| Compound | Symmetry | Theory | Result |
|---|---|---|---|
| monoclinic Cu2GeS3 | Cc | r2SCAN | electronic permittivity by r2SCAN 11.40 |
| Ga4As2O9 | Cccm | r2SCAN | density 5.30 g/cm³; energy above competing phases 72 meV/atom; cohesive energy 4.59 eV/atom |